{"formula": "TaNi (001) surface", "sg": "P4/nmm, No. 129", "case": "11.5 Å slab", "xc": "HSE06", "remark": "doubtful: it includes the strain energy of another functional's geometry", "specific surface energy [J/m²]": 3.64}
{"formula": "InGa₃AlP₃As₂", "sg": "C222, No. 21", "xc": "HSE06", "ΔE_mix vs. I4̄m2 In₄AlP₃As₂ and I4̄m2 Ga₄AlP₃As₂ [meV/atom]": 10.61}
{"formula": "Cu5Ge", "sg": "C2/m", "case": "(100) surface, 7.6 Å film", "xc": "LDA", "workfunction [eV]": 4.58}
{"formula": "Sn2Pt2S7Te", "sg": "Cm", "xc": "GW (G₀W₀@r2SCAN)", "computed width of the largest electronic gap close to EF [eV]": 1.372, "computed energy separation between the highest filled and lowest empty states [eV]": 1.372}
{"formula": "K₃CdH₅", "sg": "I4/mcm, No. 140", "xc": "HSE06@PBE", "computed E_gap [eV]": 4.58}
{"formula": "Ga3AlP4", "sg": "P3m1", "xc": "r2SCAN", "a-axis length [Å]": 3.849, "unit-cell parameter c [Å]": 25.37}
{"formula": "RbPt₂Se₃", "sg": "R3̄m, No. 166", "case": "point defect Br_{Se}, site fraction 1/12", "xc": "r2SCAN", "substitutional energy [eV]": 0.76}
{"formula": "Pd₈AuSn₆ (101̄1) surface", "sg": "R3̄, No. 148", "case": "12.4 Å slab", "xc": "PBEsol", "mean density of states in a window of roughly ±0.2 eV centred on EF [states/eV per atom]": 0.444}
{"formula": "TlIn4I5", "sg": "Immm", "case": "neutral Cu interstitial, 30-atom cell", "xc": "AK13", "computed width of the largest electronic gap close to EF [eV]": 2.676, "computed energy separation between the highest filled and lowest empty states [eV]": 0.000}
{"formula": "K₂NaUCl₆", "sg": "Fm3̄m, No. 225", "xc": "PBEsol", "mean atomic volume [Å3/atom]": 31.0}
{"formula": "RaCoN₃ (010) surface", "sg": "C2/m, No. 12", "case": "4.5 Å slab", "xc": "HSE06", "electron affinity [eV]": 1.63}
{"formula": "SnGe2STe2", "sg": "Pm", "case": "neutral Sn-on-S antisite (next to 4 Ge and 2 Sn), 24-atom cell", "xc": "r2SCAN", "average displacement of first-nearest-neighbor atoms away from the defect site [Å]": -0.005, "largest host-atom relaxation distance [Å]": 0.286}
{"formula": "Ti₂ZnN MAX phase", "xc": "r2SCAN+D3(BJ)-ATM", "mean density of states in a window of roughly ±0.2 eV centred on EF [states/eV per atom]": 0.489}
{"formula": "HfTi₄NbN₆", "sg": "Pm, No. 6", "case": "point defect Zr_{Ti} (site 4 of 4), site fraction 1/8", "xc": "PBEsol", "substitutional energy [eV]": 0.21}
{"formula": "MnRh2In", "sg": "P4/mmm", "case": "neutral In-on-Rh antisite, under -1% of biaxial strain in the (001) plane, 32-atom cell, from the pure elements", "xc": "SOGGA11", "remark": "doubtful: it includes the strain energy of another functional's geometry", "E_f [eV]": 2.12}
{"formula": "Pd₂In₃ (112̄0) surface", "sg": "P3̄m1, No. 164", "case": "6.8 Å slab", "xc": "SCAN+rVV10", "remark": "doubtful", "mean density of states in a window of roughly ±0.2 eV centred on EF [states/eV per atom]": 0.377}
{"formula": "Cs₂Sb₂Al₂O₇", "sg": "P3̄m1, No. 164", "xc": "HSE06", "computed minimum direct band gap [eV]": 4.852}
{"formula": "ScAuZnAl", "sg": "F4̄3m, No. 216", "xc": "r2SCAN+D3(BJ)-ATM+SOC", "enthalpy of formation [eV atom⁻¹]": -0.60}
{"formula": "Ca₂Cu₄GeAs₃", "sg": "P4̄m2, No. 115", "case": "point defect V_{As}× (5-fold site), vs. pure elements, 30 atoms/cell", "xc": "r2SCAN+D3(BJ)", "E_f [eV]": 3.19}
{"formula": "Cs₂Li₃At₅ (010) surface", "sg": "C2/m, No. 12", "case": "7.2 Å slab", "xc": "HSE06", "electron affinity [eV]": 1.98}
{"formula": "TiTa₂Mo₃ (110) surface", "sg": "P4/mmm, No. 123", "case": "4.5 Å slab", "xc": "PBEsol", "workfunction [eV]": 4.63}
{"formula": "Li2NiO2", "sg": "P-3m1", "case": "(0001) surface, 9.9 Å film", "xc": "PBEsol+U", "max. atomic spin moment ms [μ_B]": 1.689}
{"formula": "WTi₃O₈ (001) surface", "sg": "Immm, No. 71", "case": "10.0 Å slab", "xc": "PBEsol", "remark": "doubtful", "specific surface energy [J/m²]": 0.61}
{"formula": "Zr₆CoIn₂", "sg": "P6̄2m, No. 189", "case": "point defect Mg_{In}, with 25% magnesium", "xc": "r2SCAN", "a-axis length [Å]": 8.146, "unit-cell parameter c [Å]": 3.365, "doped-site bond distance d_avg, averaged over the 11 nearest neighbours [Å]": 3.132, "relative change in mean atomic volume [%]": -0.146}